Simulation summary

[DFT (r2SCAN)] orthorhombic YWFe6Co5 [Imm2, orthorhombic]: d ln μ/d ln V of the magnetic moment μ = 0.66, bulk modulus = 159 GPa